orthorhombic AsCdNa(001) (Pnma), 8.0 Å thick
functional: hybrid DFT (HSE06)
theoretical energy band gap: 0.66 eV

monoclinic V2W5(001) (C2/m), 13.7 Å thick
functional: r2SCAN+SOC
remark: doubtful: it includes the strain energy of another functional's geometry
surface formation energy: 4.00 J/m²

rhombohedral Sb, Sc_Sb, 1.85% Sc doping
functional: DFT (r2SCAN)
lattice parameter a: 4.331 Å
c: 11.55 Å
avg. dopant–NN distance (6 neighbors): 3.037 Å
per-atom volume change ΔV/V_0: -1.034 %

trigonal SSb2Sc3(11-20) (P-3m1), 7.8 Å thick
functional: DFT (PBEsol)
surface formation energy: 1.05 J/m²

monoclinic CaIn2Ni2(001) (C2/m), 9.7 Å thick
functional: r2SCAN+rVV10
remark: doubtful
D(E) averaged from about 0.2 eV below to about 0.2 eV above E_F: 0.637 states/eV per atom

Cu2ZnIn2Se4S (Cm)
functional: r2SCAN+D4
remark: doubtful: it includes the strain energy of another functional's geometry
E_f: -0.62 eV atom⁻¹

stannite Cu2GeSe4Zn, W_Cu, on 1 of 8 sublattice sites
functional: DFT (r2SCAN)
lattice parameter a: 5.637 Å
c: 11.30 Å
avg. dopant–NN distance (4 neighbors): 2.404 Å
per-atom volume change ΔV/V_0: 2.979 %

ScTiSnN (P-3m1)
functional: HSEsol
D(E) averaged from about 0.4 eV below to about 0.4 eV above E_F: 0.364 states/eV per atom

monoclinic As2CsCu2Rb3 (Pm), neutral As_Cu, 32-atom supercell, referenced to the pure elements
functional: PET-OMat-S (machine-learned potential)
E_f: 0.14 eV

monoclinic Ga3La(001) (C2/m), 13.9 Å thick
functional: DFT (r2SCAN)
E_vac − E_F: 3.89 eV

orthorhombic Pb2Se3Sn(100) (Cmmm), 9.1 Å thick
functional: hybrid DFT (HSE06)
ionization energy: 4.34 eV

cubic CeSb(001) (Fm-3m), 12.5 Å thick
functional: DFT (PBEsol)
net spin moment: 0.41 μB/atom